Q: What does DFT-PBE give for a freestanding sheet of SnPtSe4 (uniaxial strain of +1.2% in the sheet plane, transverse to the shortest primitive vector)?
A: The lowest optical phonon at the zone centre (negative if imaginary) is 78.14 cm⁻¹.

Task: estimate the PET-MAD-S 1.6 (machine-learned potential) result for ordered CdS0.375Se0.625 (C2/m, No. 12).
Answer: lowest optical phonon at the zone centre (negative if imaginary) 40.35 cm⁻¹

Q: What does revPBE+D3(BJ) give for 1T-SnSe2 (P-3m1) (+2.4% biaxial strain in the (0001) plane, other dimensions held)?
A: The lowest optical phonon at the zone centre (negative if imaginary) is 128.2 cm⁻¹.

Task: estimate the MACE-MPA-0 (machine-learned potential) result for ordered Mg0.8Zn0.2O (C2/m, No. 12).
Answer: lowest optical phonon at the zone centre (negative if imaginary) 136.0 cm⁻¹